Simulation summary

harmonic transition-state theory on RPBE//rev-vdW-DF2 gives AlH2* dissociation to AlH* + H* at the (110) surface of molybdenum (remark: no saddle, as the path falls straight to the products) a log10 of the forward rate constant in s⁻¹ (200 °C) of 13.0, a log10 of the forward rate constant in s⁻¹ (300 °C) of 13.0, a log10 of the forward rate constant in s⁻¹ (400 °C) of 12.9 and a log10 of the backward rate constant in s⁻¹ (300 °C, per site at unit coverages) of 12.5. harmonic transition-state theory on rev-vdW-DF2 gives the reaction SiFCH3* → CH3* + SiF* on Ru(0001) (remark: this method missed its lab check on barriers) a log10 of the forward rate constant in s⁻¹ (200 °C) of 9.7, a log10 of the forward rate constant in s⁻¹ (300 °C) of 10.1, a log10 of the forward rate constant in s⁻¹ (400 °C) of 10.4 and a log10 of the backward rate constant in s⁻¹ (300 °C, per site at unit coverages) of 6.2.